Computed values

| Crystal | Space group | Case | Functional | Remark | Result |
|---|---|---|---|---|---|
| alpha-Al2O3 | R-3c | substitutional Cl on the O site neighboring substitutional Si on the Al site, lowest-energy configuration for each charge state | hybrid DFT (HSE06) | not checked against measurements | relaxation volume (charge 0) 19.0 Å³; slope of the formation energy with tensile biaxial strain in the (001) plane (charge 0) -513 meV/%; slope of the formation energy with tensile strain under uniaxial stress along [100] (charge 0, minimum over orientations) -211 meV/%; slope of the formation energy with tensile strain under uniaxial stress along [100] (charge 0, maximum over orientations) -152 meV/% |
| ZnSe (F-43m) with N on 3.12% of the Se sites (6.9×10²⁰ cm⁻³) | - | periodic array of neutral dopants, at the undoped r2SCAN lattice, no spin-orbit coupling | DFT (r2SCAN) | the same calculation in HSE06 missed its lab check | rise of the absorption edge 0.119 eV; optical effective mass of the holes 0.731 m_e; unscreened plasma energy 1.14 eV |
| amorphous In-Ga-Zn-O (In:Ga:Zn = 2:3:1) | - | Zn atom (bonded to 4 O; to 5 O without the defect; 2.63 Å from the defect) at an O vacancy with one H 3.9 Å away (charge -1; as H on metal; the missing O was bonded to 1 In, 2 Ga and 1 Zn; the metals nearest to the vacant site are Zn at 1.5 Å, Ga at 1.8 Å, Ga at 2.1 Å, Zn at 2.6 Å and In at 3.6 Å) | LAK on r2SCAN geometries | such values missed their lab check; a learned potential made the glass; metals trap two of the electrons, and in HSE06 such forms are almost never as stable as charge +1 | quadrupole coupling C_Q of ⁶⁷Zn 35.5 MHz |
| NO adsorbed on β-Si3N4(0001) with 6.0 OH and 6.0 NH per nm² | - | coverage 0.67 per nm², intact | HSE06-D3//r2SCAN+rVV10 | not checked against measurements; the surface is metastable, as it has a lower form | adsorption energy (negative if bound) -0.18 eV |
| a shorted capacitor of tetragonal (P4mm) BaTiO3 (001) between Pt(001) electrodes | - | 17 cation planes thick, ending in BaO, fcc Pt strained to fit the film, abrupt single-domain model, with Sr in place of all the outermost cations at its top interface, polarized toward the top interface | RPBE on r2SCAN+rVV10 geometries | not checked against measurements | shift of the top interface's electron barrier from the stoichiometric interface's -0.44 eV |
| α-quartz SiO2 | P3221 | substitutional S on the O site neighboring substitutional Sn on the Si site, charge +3, spin 1/2, about C1 symmetry, nucleus: S with 2 O at 1.55 Å, part of the defect and with the most spin | hybrid DFT (HSE06) | the isotropic part lacks core polarization | principal ³³S hyperfine value (smallest in size) -33.2 MHz; principal ³³S hyperfine value (middle in size) -42.3 MHz; principal ³³S hyperfine value (largest in size) 211 MHz |
| SiBr3CH3* dissociation to SiBr3* and CH3* on the Si termination of ZrSi2(021) (c < a < b setting) | - | - | rev-vdW-DF2 | this method missed its lab check; only an estimate, as no saddle converged; further bonds break past the saddle | activation barrier from the adsorbed reactant 1.01 eV; energy of the transition state relative to the gas-phase reactant 0.50 eV |
| substitutional niobium on an titanium site in a-Ti42Si8N50 | - | averaged over the different sites | PBEsol on r2SCAN geometries | not checked against measurements; a learned potential made the glass; sites were chosen for an easy hop of the host's atom | binding energy to a neighbouring Ti vacancy (positive if they attract) 0.03 eV; barrier to hop into a neighbouring Ti vacancy 1.36 eV |